elemental barium [Fm-3m, #225], r2SCAN-relaxed structure
functional: r2SCAN+SOC + Boltzmann transport with a constant relaxation time
remark: the same calculation in r2SCAN missed its lab check on Hall coefficients for a constant mean free path; the lattice has imaginary phonons at 295 K in one or more functionals
low-field ordinary Hall constant at 295 K (positive if hole-like): 42.9 ×10⁻¹⁰ m³/C